Simulation summary

Calculations on NbGaGe (space group No. 63) with r²SCAN yield an electric field gradient (EFG) V$_{zz}$ at niobium nuclei of -2.63 ×10²¹ V/m², a Nb-site field-gradient asymmetry parameter of 0.05, a magnitude of the Nb quadrupole coupling constant of 20.3 MHz, a frequency of the uppermost Nb NQR line of 3.39 MHz, an electric field gradient (EFG) V$_{zz}$ at gallium nuclei of -2.95 ×10²¹ V/m² and a Ga-site field-gradient asymmetry parameter of 0.57.